First-principles data

compound, symmetry, theory, bulk modulus B [GPa]
Pr3Pt8Ga3, C2/m, r2SCAN meta-GGA, 130
lithium zirconate, C2/m, r2SCAN meta-GGA, 98
Zr10C9, C2/c, r2SCAN meta-GGA, 207
sodium orthovanadate, Pmn2_1, r2SCAN+rVV10, 52